## Nb6Ag3Hg (Amm2)
r2SCAN meta-GGA results
mean distance from Hg to its 14 nearest neighbours: 3.070 Å